DFT results

wurtzite ZnO:Ga with 12.5% cation-site substitution and 6.25% of cation sites vacant for charge compensation, fully relaxed, single Zn₃₉Ga₆O₄₈ SQS / DFT-PBEsol (remark: not checked against measurements) / static permittivity perpendicular to c (at fixed strain): 9.58 / static permittivity along c (at fixed strain): 10.85
Ge(100)-p(2×2) (clean, buckled dimers), C atom (in C2H6N; bonded to 3 H and N; one of 2 alike) of the adsorbed product of the step Zr(NMe2)4 → Zr(NMe2)3* + NMe2*, surface coverage 0.78 nm⁻² / PBEsol ΔSCF on r2SCAN+rVV10 geometries (remark: its lab check passed, but had no case like this; the product may have lower forms) / core-level C 1s binding energy (from the vacuum level of the adsorbate-free surface, calibrated to one measured line): 289.94 eV
amorphous Ga-Zn oxide (Ga:Zn = 1:2), O atom (bonded to 1 Ga and 2 Zn at 1.79 to 1.93 Å), defect-free, quenched sample 6 / DFT-r2SCAN (remark: such values missed their lab check; a learned potential made the glass) / quadrupole coupling C_Q of ¹⁷O: 4.62 MHz / field-gradient asymmetry η: 0.56
alpha-cristobalite SiO₂ (101) surface carrying 4.9 × 10¹⁴ single silanols/cm², loss peak (mostly the O-H stretch of weakly hydrogen-bonded OH bonded to Si; the higher in wavenumber of 2 such) in the infrared difference spectrum (after less before, reacting groups only, field normal to the surface, 20 cm-1 line width) of the step O-HfCl3* + Me2NNH2 → O-HfCl2(NHNMe2)* + HCl (earlier: HfCl4 binds at O-H and loses Cl as HCl), 1.6 nm² supercell / r2SCAN+rVV10 (remark: such values missed their lab check in r2SCAN+rVV10; the product may have lower forms) / harmonic wavenumber: 3776 cm-1
reaction Ni(iPr-amd)2* → Ni(CH3CH(CH3)NC(CH3)NC(CH3)CH3)(iPr-amd)* + H* on Al/Ni-terminated NiAl(110) precovered with 12.2 Al per nm², 1.64 nm² cell, iPr-amd: N,N'-diisopropylacetamidinate / harmonic transition-state theory on RPBE//rev-vdW-DF2 (remark: the surface itself rearranges; may be too fast, as any rise to the separated fragments isn't counted) / log10 of the forward rate constant in s⁻¹ (200 °C): 4.6 / log10 of the forward rate constant in s⁻¹ (300 °C): 6.2 / log10 of the forward rate constant in s⁻¹ (400 °C): 7.2 / log10 of the reaction probability per collision from the gas (300 °C): -10.6
InSb (F-43m) with Y on 3.12% of the In sites (4.5×10²⁰ cm⁻³), periodic array of neutral dopants, at the undoped r2SCAN+rVV10 lattice, no spin-orbit coupling / HSE06 on r2SCAN geometries (remark: this method missed its lab check) / calculated change in the band gap on doping (between the host-like band edges): 0.144 eV
cubic GaAl₃P₄ (P4̄3m), substitutional bismuth impurity at the gallium site, ordered alloy / DD-RSH-CAM / highest stable charge: 2 e / lowest stable charge: 0.00 e
aqueous conversion of [Fe(C6H4O2)(OH)(H2O)2]⁻ (distorted trigonal bipyramidal, quintet, ligand bound by 2 phenolic O) to [Fe(C6H4O2)(OH)(H2O)]⁻ (tetrahedral, quintet, ligand bound by 2 phenolic O), balanced by liquid water; ligand, in any protonation state: catecholate / r2SCAN-D4/SMD//B3LYP-D4 with no outer waters (remark: not checked against measurements) / standard Gibbs energy change at 25 °C: -2.2 kJ/mol
the reaction SiH(CH3)3* → Si(CH3)3* + H* on Ru(0001) precovered with 5.9 Cl per nm², 1.02 nm² cell / RPBE//rev-vdW-DF2 (remark: the reactant is unbound in this method, so this means little) / activation barrier from the adsorbed reactant: 0.69 eV
amorphous indium zinc oxide with an atomic In:Zn ratio of 2:1, O atom (neighbours In at 2.09 Å (which has 6 O), In at 2.14 Å (5 O), In at 2.22 Å (5 O); 2.62 Å from the defect) at interstitial H (charge -1; as H on metal; nearest metals Zn at 1.7 Å, In at 2.0 Å, Zn at 2.5 Å, In at 3.1 Å and In at 3.3 Å) / r2SCAN ΔSCF (remark: not checked against measurements; a learned potential made the glass; usually not the lowest form at this charge; includes a lasting rearrangement of the glass; without the cell's charged background, about 0.2 eV higher per unit of positive charge) / core-level O 1s binding-energy shift (relative to its element's mean in the defect-free film): -0.71 eV
aqueous species Co(C₆H₄O₇)(H₂O)₃⁻, octahedral, singlet, ligand bound by 1 alcohol O and 2 carboxyl O; ligand, in any protonation state: citrate / ωB97M-V/SMD//B3LYP-D4 with no outer waters / HOMO energy: -9.219 eV / LUMO energy (may be a diffuse state): 0.264 eV / continuum solvation energy: -424.0 kJ/mol / dipole moment (about the center of mass): 21.57 D
SiCl₃OCH(CH₂N(CH₃)₂)(CH₃) on the NiSi(010) surface terminated by both Ni and Si (axes b < a < c) / RPBE//rev-vdW-DF2 (remark: the same calculation in rev-vdW-DF2 missed its lab check; the surface itself rearranges; may include a sideways shift of the top layer, which this method favours) / formation energy (against CH4(g), NH3(g), H2O(g), SiH4(g), HCl(g) and H2(g)): 2.87 eV
amorphous indium zinc oxide with an atomic In:Zn ratio of 1:3, Zn atom (bonded to 4 O; 3.39 Å from the defect) at an O vacancy holding one H (charge -1; as H on metal; the missing O was bonded to 2 In and 1 Zn; nearest metals Zn at 1.9 Å, In at 2.1 Å, In at 2.2 Å, Zn at 2.6 Å and Zn at 2.9 Å) / DFT-r2SCAN (remark: not checked against measurements; a learned potential made the glass; it may ionize in a larger cell; metals trap two of the electrons, and in HSE06 such forms are almost never as stable as charge +1; without the cell's charged background, about 0.2 eV higher per unit of positive charge; with the core hole its sign may differ) / initial-state Zn 1s binding-energy shift (relative to its element's mean in the defect-free film): 0.15 eV / initial-state Zn 1s binding-energy shift (relative to the same atom without the defect): 0.05 eV
orthorhombic antimony trisulfide, substitutional vanadium impurity at the antimony site, Wyckoff position 4c, coordinated by 5 S at an average distance of 2.70 Å / DD-RSH-CAM (remark: a further charge may be stable; this method missed its lab check) / highest stable charge: 0.00 e
aluminum nitride, silicon–zirconium defect pair (Si_Al–Zr_Al), charge +1, spin 1/2, about C1 symmetry, nucleus: N with 1 Si at 1.73 Å, 2 Al at 1.91 to 1.92 Å and 1 Zr at 2.16 Å, 2.16 Å from the atom with the most spin / DFT-HSE06 / principal ¹⁴N hyperfine value (smallest in size): 0.85 MHz / principal ¹⁴N hyperfine value (middle in size): 1.15 MHz / principal ¹⁴N hyperfine value (largest in size): 5.15 MHz / core-polarization part of the isotropic ¹⁴N hyperfine coupling: -0.46 MHz
B3 aluminum phosphide, substitutional lanthanum impurity at the aluminum site, neutral, defect concentration 1 × 10²⁰ cm⁻³ / HSE06 (partly with r2SCAN force constants) + T-matrix and Boltzmann transport (remark: the same calculation in r2SCAN missed its lab check; from a small supercell, whose images affect the defect strongly) / lattice thermal conductivity at 200 K: 47.9 W/(m K) / lattice thermal conductivity at 400 K: 31.7 W/(m K) / lattice thermal conductivity at 600 K: 23.6 W/(m K)